Calculated properties

When an O atom (neighbours Ga at 1.82 Å (which has 4 O), Zn at 1.98 Å (5 O), In at 2.08 Å (5 O)) in InGaZnO4 (amorphous, low density, 5.24 g/cm³) (pristine, quenched model 7, 1 eV broadening, energies calibrated against the measured ZnO peak) is calculated with r²SCAN with a full core hole (remark: such values missed their lab check; a learned potential made the glass), the onset of the O K-edge absorption (where the cross-section reaches 0.25 Mb) is 531.53 eV, the centroid of the O K-edge absorption (over 528 to 548 eV) is 538.71 eV, the peak energy of the O K-edge absorption (1st of 3 peaks) is 534.9 eV, the peak energy of the O K-edge absorption (2nd of 3 peaks) is 537.4 eV and the peak energy of the O K-edge absorption (3rd of 3 peaks) is 542.7 eV.